A surface Mo atom (bonded to 10 Mo, and to Cl of the adsorbate; level with the adsorbate-free surface's top heavy atom; one of 9 alike) beside reacted SnCl4 (split into Sn (on Mo) and 4 × Cl (on Mo)) on bare (110)-oriented molybdenum surface (0.89 nm⁻² coverage) was studied in PBEsol ΔSCF on r²SCAN+rVV10 geometries (remark: its lab check passed, but had no case like this; other products may be lower), where its Mo 3d5/2 binding energy (referenced to the Fermi level, calibrated to one measured line) equals 227.72 eV and its Mo 3d5/2 binding energy shift relative to the substrate peak equals -0.17 eV.